Simulation summary

[r2SCAN meta-GGA] Pd2InSe3 [P-3m1]: 400–700 nm absorption cross section per volume of a sphere in water in the small-particle limit = 17 μm²/μm³, 700–1350 nm absorption cross section per volume of a sphere in water in the small-particle limit = 6.1 μm²/μm³